DFT results

| crystal | case | method | remark | result |
|---|---|---|---|---|
| wurtzite Al0.67Sc0.33N with Zn on 2.08% of the cation sites and Si on 2.08% of the cation sites | stress-free, one quasi-random Al30Sc16SiZnN48 cell, single domain | DFT-LDA | not checked against measurements | elastic stiffness C11 308 GPa; elastic stiffness C12 158 GPa; elastic stiffness C13 141 GPa; elastic stiffness C33 189 GPa; elastic stiffness C44 99 GPa |
| a free-standing (100) film of 6 cation layers cut from monoclinic (P21/c) Hf0.5Zr0.5O2 | Hf and Zr in alternate planes, with 3 H2O taken up on each face per 27 Å² cell | r2SCAN+rVV10 | not checked against measurements | percent change in the distance between cation planes 1 and 2 with respect to the bulk (counting inward from each surface and averaging the two) -0.2 %; percent change in the distance between cation planes 2 and 3 with respect to the bulk (counting inward from each surface and averaging the two) -0.1 %; percent change in the distance between cation planes 3 and 4 with respect to the bulk (counting inward from each surface and averaging the two) 0.0 % |
| single-layer GeS with the SnS-type structure | ε_biaxial = -2%, optimised from a polar initial guess | PBEsol with spin-orbit coupling | not checked against measurements | valence band maximum relative to the vacuum above (at 0.80 of the way from Γ to X) -4.264 eV; conduction band minimum at 0.82 of the way along Γ–Y relative to the top vacuum level -3.399 eV |
| a-HfO2 with a surface OH coverage of 6.7 per nm² | reaction O-[C4H12NSi]* + Hf(NEtMe)4 → O-Hf(NEtMe)3* + [C4H12NSi]NEtMe (Hf(NEtMe)4 = tetrakis(ethylmethylamido)hafnium) at a full inhibitor layer of bis(dimethylamino)dimethylsilane (bound by SiMe2(NMe2)2 + H* → SiC4H12N* + C2H7N; 1.7 per nm²), 1.19 nm² supercell | ωB97M-V//r2SCAN+rVV10 | not checked against measurements; one patch of a glass that a learned potential made; other bonds change too | final-state energy with products adsorbed, relative to reactants at infinite separation -0.23 eV; ΔE_rxn (separated reactants → separated products) -0.58 eV |